Calculated properties

tetragonal In2CaBa2O6 (I4/mmm, No. 139); HSE06; magnetization M: 0.0 μ_B/atom
monoclinic Al4Lu2Ba6O15 (P2/c, No. 13); the study of doping limits (r2SCAN, against HSE06's band edges); n-type pinning energy below the CBM: 0.32 eV; p-type doping limit above the VBM: 1.08 eV
orthorhombic Nd2Se2S (Pnma, No. 62); r2SCAN+rVV10; theoretical density: 6.23 g/cm3; signed distance to the hull of all other phases (positive above): 3 meV atom⁻¹
tetragonal YCa3O3N (I-42m, No. 121); r2SCAN; shear modulus μ: 84 GPa; Young's modulus: 204 GPa